Computed values

rhombohedral NaCrSeS in R3m; DFT-r2SCAN; effective density of states at the valence band edge at 300 K: 2.3e+20 cm^-3; splitting between the top valence band and the next same-spin band: 0.00 eV; energy offset to the valence-band maximum of the other spin channel: 0.04 eV